Calculated properties

formula  symmetry  system  functional  result
MgZrZn  #129  +1.2% (001) biaxial strain  DFT-r2SCAN  DOS within ~0.2 eV of EF 0.568 states/eV per atom; elastic strain energy 2.017 meV atom⁻¹; avg. in-plane stress (+ = tension) 1.181 GPa
Sr2RuZnO6  #87  -  optB86b-vdW  DOS within ~0.2 eV of EF 0.434 states/eV per atom; spin polarisation near the Fermi level 92.80 %; largest local magnetic moment (spin contribution) 1.248 μB